DFT results

Formula; Symmetry; Case; Functional; Remark; Result
Zr3Si4C3Ge4; R3m; -; SevenNet-0 (machine-learned potential); doubtful: it includes the strain energy of another functional's geometry; E_f 0.13 eV per atom
Ga4Te2SeS; -; 2D form, uniaxial strain of -1% parallel to the shortest primitive vector; HSE06@PBE; doubtful; IP 5.84 eV